r2SCAN gives NiSr2TeO6 in I4/m (+0.5% uniaxial strain along [001]) (remark: not the ground state) a maximum local spin moment of 1.667 μB.
PBEsol predicts that Au3Na4 in Cmmm (+1% biaxial strain in the (001) plane, other dimensions held) has a computed band gap E_g of 0.00 eV.
r2SCAN predicts that Mn2Na6O7 in Pc has a net magnetic moment μ of 0.40 μ_B/atom.
PBE+D3 gives AgCsF2 in P4/mmm a ΔE_f of -1.84 eV/atom.
PBE+D3(BJ) predicts that SnHgSe3 in P3m1 has an electronic DOS in a window of about ±0.2 eV centered on the Fermi energy of 0.517 states/eV per atom.
PBEsol gives InAl5N2As4 in Pmm2 a density of 4.290 g/cm³, an average nearest-neighbour interatomic distance of 2.235 Å, a unit-cell parameter a of 3.742 Å, a lattice constant b of 3.839 Å, a cell length c of 15.56 Å and an avg. NN distance at the N site (4 neighbors) of 2.087 Å.
PBEsol gives a 2D slab of ScSbSeTe2 (+2.4% biaxial strain in its plane) a strain energy of 7.653 meV atom⁻¹ and an average in-plane stress (tensile positive) of 1.815 N/m.
PBEsol predicts that SnCdTe2 in C2/m (on the lattice of SnGeTe2) has a computed band gap E_g of 0.00 eV.
PBE+D3 gives Al3As2Sb in I-4m2 a bulk modulus B_0 of 63 GPa.
PBEsol predicts that anti-Ruddlesden–Popper Bi2Ca4O (-3% uniaxial strain along [001]) (remark: doubtful) has a mean high-frequency relative permittivity of 11.58 and a direction-averaged n(0) of 3.403.
PBE gives Pt2Hf3Si3 in Cmcm a density of 12.59 g/cm³, an average nearest-neighbour interatomic distance of 2.530 Å, a unit-cell parameter a of 3.954 Å, a lattice constant b of 10.28 Å, a cell length c of 13.10 Å and an avg. NN distance at the Pt site (4 neighbors) of 2.462 Å.
PBE+D3(BJ)-ATM+SOC gives cinnabar HgTe (+2% biaxial strain in the (0001) plane) a lowest optical phonon frequency at Γ (imaginary shown as negative) of 23.02 cm-1.
r2SCAN gives ZrN in P63/mmc (-0.5% uniaxial strain along [0001]) a lowest optical phonon frequency at Γ (imaginary shown as negative) of 176.8 cm-1.
vdW-DF-C09 gives CdZnO2 in Cm (-1% biaxial strain in the (001) plane) a computed band gap E_g of 0.00 eV.
PBEsol gives ScGaN2 in P3m1 a mean atomic volume of 10.3 A^3/atom.
PBE gives Rb2SrPbBr6 in P21/c (-2.4% uniaxial strain along [100]) a directional harmonic mean hole mass ⟨1/m_h*⟩⁻¹ of 0.511 m0, a strain energy of 1.752 meV atom⁻¹ and a uniaxial normal stress (compression negative) of -0.565 GPa.